PdSe [#135], selenium interstitial ($\mathrm{Se_{i}}$), in the growth that favours it most / r2SCAN with HSE06 band edges (remark: further charges may be stable) / formation energy E$_f$ of the defect with charge +4 for a Fermi level at the top of the valence band 0.76 eV / formation energy E$_f$ of the defect with charge +3 for a Fermi level at the top of the valence band 0.86 eV / formation energy E$_f$ of the defect with charge +2 for a Fermi level at the top of the valence band 1.22 eV / formation energy E$_f$ of the defect with charge +1 for a Fermi level at the top of the valence band 1.88 eV / formation energy E$_f$ of the defect with charge 0 for a Fermi level at the top of the valence band 2.78 eV
Cu$_2$GaAlSe$_2$S$_2$(110) surface [#5], Cu-terminated, with S, Cu, Se and Al beneath, from the bulk band edges / r2SCAN / IP 5.21 eV
olivine-type Mg$_2$SiS$_4$(201) surface [#62], S-terminated, with a half-occupied layer of Mg, MgS and S beneath / r2SCAN / computed band gap energy at the crystal face 3.22 eV
ordered SiSe$_{1.5}$S$_{0.5}$ [#8], substitutional iron impurity at the silicon site ($\mathrm{Fe_{Si}}$) / r2SCAN+rVV10 with HSE06 band edges (remark: further charges may be stable) / photoluminescence linewidth at room temperature for recombination of a conduction-band electron with the defect in charge state 0 0.37 eV